First-principles data

At the rev-vdW-DF2 level, CH2CH2OH adsorbed at Ru(0001) with 1.9 nm⁻² of pre-adsorbed chd (1.59 nm² cell, chd: 1,3-cyclohexadiene) shows an O–H bond distance in the adsorbate of 0.99 Å.